DFT results

Task: estimate the r2SCAN result for tetragonal Fe1 Mn1 V2 in P4/mmm, No. 123 (remark: metallic, and in good metals electrons carry most of the heat).
Answer: Pugh ratio (K/G) 1.14, vl 6.00 km s⁻¹, shear sound velocity 3.81 km s⁻¹, mean sound velocity vm 4.19 km s⁻¹, Debye temperature (ΘD) 528 K and glass limit of κ_lat 1.4 W/mK

Task: estimate the r2SCAN result for tetragonal Co1 Hf3 Ni2 in P4/mmm, No. 123.
Answer: magnetic moment 0.13 μB/atom

Task: estimate the r2SCAN result for MnCo3C in Pm-3m.
Answer: log-log slope of magnetic moment versus volume 0.60 and bulk modulus −V(∂P/∂V) 211 GPa

Q: What does r2SCAN give for orthorhombic Ag1 La2 Mg4 Rh1 in Amm2, No. 38?
A: The interband ε2 at 0.5 eV is 70, the interband ε2 at 0.75 eV is 43, the interband ε2 at 1 eV is 31, the interband ε2 at 1.25 eV is 28, the interband ε2 at 1.5 eV is 23 and the interband ε2 at 2 eV is 19.